- ScAl (space group Pm3̄m), freestanding 1.19 nm thick membrane with (110) surface orientation, made, 5-atomic-layer film with current flowing along [11̄0] at 300 K: RPBE on rescaled r2SCAN geometries (remark: not checked against measurements) Sharvin conductance per unit width with EF shifted by -0.2 eV 4.51 G₀/nm, Sharvin conductance per unit width with EF shifted by -0.1 eV 4.96 G₀/nm, Sharvin conductance per unit width with EF shifted by +0.1 eV 6.33 G₀/nm, Sharvin conductance per unit width with EF shifted by +0.2 eV 7.08 G₀/nm
- gold (space group Fm3̄m), freestanding 0.71 nm thick membrane with (111) surface orientation, made, thickness: 3 atomic layers, top-side adsorbate: ordered H at 6.8 atoms/nm², temperature: 300 K, transport direction: [12̄1]: RPBE on rescaled r2SCAN geometries (remark: not checked against measurements) Sharvin conductance per unit width 6.11 G₀/nm, Sharvin conductance per unit area 0.651 ×10¹⁵ S/m², specific ballistic conductance (G/A) divided by its bulk value 0.779, electrical conductivity normalized to the bulk value for the same constant relaxation time 0.586, ballistic conductance relative to the clean film along the same crystal direction 0.751
- ditantalum silicide (space group I4/mcm), freestanding 1.76 nm thick membrane with (101) surface orientation, made, 27-atomic-layer slab, both surfaces Ta-terminated, unrelaxed spacing of 0.34 Å to the subsurface Si layer, T = 300 K, transport along [11̄1̄]: RPBE on rescaled r2SCAN geometries (remark: not checked against measurements) Sharvin conductance per unit width 5.80 G₀/nm, Sharvin conductance per unit area 0.253 ×10¹⁵ S/m², specific ballistic conductance (G/A) divided by its bulk value 0.571, electrical conductivity normalized to the bulk value for the same constant relaxation time 0.259
- osmium (space group P6₃/mmc), freestanding 0.65 nm thick membrane with (0001) surface orientation, made, thickness: 3 atomic layers, top-side adsorbate: ordered O at 7.7 atoms/nm², temperature: 300 K, transport direction: [11̄00]: PBEsol on rescaled r2SCAN geometries (remark: not checked against measurements) Sharvin conductance per unit width with EF shifted by -0.2 eV 9.63 G₀/nm, Sharvin conductance per unit width with EF shifted by -0.1 eV 9.33 G₀/nm, Sharvin conductance per unit width with EF shifted by +0.1 eV 9.27 G₀/nm, Sharvin conductance per unit width with EF shifted by +0.2 eV 8.69 G₀/nm
- rhenium (space group P6₃/mmc), freestanding 1.9 nm thick membrane with (101̄1) surface orientation, made, 18 atomic layers, both surfaces Re-terminated and cleaved 0.35 Å above the next layer, T = 300 K, transport along [12̄10]: r²SCAN (remark: not checked against measurements) Sharvin conductance per unit width 23.2 G₀/nm, Sharvin conductance per unit area 0.948 ×10¹⁵ S/m², specific ballistic conductance (G/A) divided by its bulk value 0.853, electrical conductivity normalized to the bulk value for the same constant relaxation time 0.628
- RhSi (space group Pnma), free-standing 1.91 nm thick (001) film, 24 atomic layers, both faces Si-terminated and cut 0.93 Å above the next Rh layer, 300 K, current along [100]: PBEsol + non-self-consistent spin-orbit coupling on rescaled r2SCAN geometries (remark: not checked against measurements) Sharvin conductance per unit width 2.68 G₀/nm, Sharvin conductance per unit area 0.109 ×10¹⁵ S/m², specific ballistic conductance (G/A) divided by its bulk value 0.924, electrical conductivity normalized to the bulk value for the same constant relaxation time 0.819
- TiN (space group Fm-3m), free-standing 1.06 nm thick (100) film, 5 atomic layers, with 5.6 Cl atoms/nm² adsorbed in an ordered layer on the top face, 300 K, current along [001]: r²SCAN (remark: not checked against measurements) Sharvin conductance per unit width 13.8 G₀/nm, Sharvin conductance per unit area 1.01 ×10¹⁵ S/m², specific ballistic conductance (G/A) divided by its bulk value 0.900, electrical conductivity normalized to the bulk value for the same constant relaxation time 0.788, ballistic conductance relative to the clean film along the same crystal direction 0.859
- MoSi2 (space group I4/mmm), free-standing 1.19 nm thick (101) film, 12 atomic layers, both faces Si-terminated and cut 0.99 Å above the next Mo layer, with 7.4 H atoms/nm² adsorbed in an ordered layer on the top face, 300 K, current along [1-1-1]: r²SCAN (remark: not checked against measurements) Sharvin conductance per unit width 4.24 G₀/nm, Sharvin conductance per unit area 0.277 ×10¹⁵ S/m², specific ballistic conductance (G/A) divided by its bulk value 2.05, electrical conductivity normalized to the bulk value for the same constant relaxation time 1.14, ballistic conductance relative to the clean film along the same crystal direction 0.681
- zirconium trialuminide (space group I4/mmm), freestanding 2.8 nm thick membrane with (001) surface orientation, made, D0₂₃ structure, 19 atomic layers, Al-terminated on both faces with the cut 2.14 Å above the next Al/Zr layer, 300 K, current along [010]: RPBE on rescaled r2SCAN geometries (remark: not checked against measurements) Sharvin conductance per unit width with EF shifted by -0.2 eV 14.4 G₀/nm, Sharvin conductance per unit width with EF shifted by -0.1 eV 15.7 G₀/nm, Sharvin conductance per unit width with EF shifted by +0.1 eV 17.3 G₀/nm, Sharvin conductance per unit width with EF shifted by +0.2 eV 18.3 G₀/nm
- titanium disilicide (space group Fddd), freestanding 1.24 nm thick membrane with (111) surface orientation, made, a the shortest and c the longest lattice parameter, 20-atomic-layer film, Si-terminated top and bottom by a cut 0.28 Å above the next Si layer, N coverage of 4.4 atoms/nm² as an ordered layer on the top face, temperature 300 K, transport direction [11̄0]: RPBE on rescaled r2SCAN geometries (remark: not checked against measurements) Sharvin conductance per unit width 6.15 G₀/nm, Sharvin conductance per unit area 0.381 ×10¹⁵ S/m², specific ballistic conductance (G/A) divided by its bulk value 0.621, electrical conductivity normalized to the bulk value for the same constant relaxation time 0.311
- nickel monosilicide (space group Pnma), freestanding 3 nm thick membrane with (010) surface orientation, made, thickness: 18 atomic layers, top-side adsorbate: ordered H at 3.5 atoms/nm², temperature: 300 K, transport direction: [001]: r²SCAN (remark: not checked against measurements) Sharvin conductance per unit width with EF shifted by -0.2 eV 13.4 G₀/nm, Sharvin conductance per unit width with EF shifted by -0.1 eV 13.9 G₀/nm, Sharvin conductance per unit width with EF shifted by +0.1 eV 13.6 G₀/nm, Sharvin conductance per unit width with EF shifted by +0.2 eV 14.0 G₀/nm
- OsAl (space group Pm3̄m), freestanding 0.75 nm thick membrane with (100) surface orientation, made, conduction along [011] at 300 K, 5 layers of atoms, each face ending in aluminum: RPBE on rescaled r2SCAN geometries (remark: not checked against measurements) Sharvin conductance per unit width 5.40 G₀/nm, Sharvin conductance per unit area 0.552 ×10¹⁵ S/m², specific ballistic conductance (G/A) divided by its bulk value 0.414, electrical conductivity normalized to the bulk value for the same constant relaxation time 0.412
- Pt₂Al₃ (space group P3̄m1), freestanding 1.06 nm thick membrane with (011̄2) surface orientation, made, 15-atomic-layer film with current flowing along [011̄1̄] at 300 K: PBEsol + non-self-consistent spin-orbit coupling on rescaled r2SCAN geometries (remark: not checked against measurements) Sharvin conductance per unit width with EF shifted by -0.2 eV 4.31 G₀/nm, Sharvin conductance per unit width with EF shifted by -0.1 eV 3.21 G₀/nm, Sharvin conductance per unit width with EF shifted by +0.1 eV 2.81 G₀/nm, Sharvin conductance per unit width with EF shifted by +0.2 eV 2.75 G₀/nm
- PtAl (space group P213), free-standing 0.73 nm thick (100) film, 6 atomic layers, both faces Al/Pt-terminated and cut 0.92 Å above the next Al/Pt layer, with 4.2 F atoms/nm² adsorbed in an ordered layer on the top face, 300 K, current along the less conductive in-plane <100> axis: RPBE on rescaled r2SCAN geometries (remark: not checked against measurements) Sharvin conductance per unit width with EF shifted by -0.2 eV 3.51 G₀/nm, Sharvin conductance per unit width with EF shifted by -0.1 eV 3.28 G₀/nm, Sharvin conductance per unit width with EF shifted by +0.1 eV 3.98 G₀/nm, Sharvin conductance per unit width with EF shifted by +0.2 eV 4.60 G₀/nm
- Al₃Ir (space group P6₃/mmc), freestanding 0.83 nm thick membrane with (101̄0) surface orientation, made, conduction along [12̄10] at 300 K, 7 layers of atoms, each face ending in aluminum: PBEsol on rescaled r2SCAN geometries (remark: not checked against measurements) Sharvin conductance per unit width 3.84 G₀/nm, Sharvin conductance per unit area 0.358 ×10¹⁵ S/m², specific ballistic conductance (G/A) divided by its bulk value 1.33, electrical conductivity normalized to the bulk value for the same constant relaxation time 1.53
- AuAl2 (space group Fm-3m), free-standing 0.35 nm thick (111) film, 3 atomic layers, both faces Al-terminated and cut 0.87 Å above the next Au layer, 300 K, current along [10-1]: PBEsol + non-self-consistent spin-orbit coupling on rescaled r2SCAN geometries (remark: not checked against measurements) Sharvin conductance per unit width 4.59 G₀/nm, Sharvin conductance per unit area 1.03 ×10¹⁵ S/m², specific ballistic conductance (G/A) divided by its bulk value 1.54, electrical conductivity normalized to the bulk value for the same constant relaxation time 1.51